Q: What does ωB97M-V//r2SCAN+rVV10 give for SnCl4 adsorbed on a-HfO2 with a surface OH coverage of 6.7 per nm² (1.19 nm² surface unit cell) (remark: not checked against measurements; one patch of a glass that a learned potential made)?
A: The molecular adsorption energy (negative if bound) is -2.18 eV.

Task: estimate the r2SCAN+rVV10 result for bis(tert-butylimido)bis(dimethylamido)molybdenum adsorbed on methyl-terminated amorphous SiO2 with residual OH (2.8 Si-CH3 and 1.4 OH per nm²), a model of SiOCH (1.45 nm² surface unit cell) (remark: not checked against measurements; one patch of a glass that a learned potential made; the slab may have a lower form).
Answer: molecular adsorption energy (negative if bound) -1.07 eV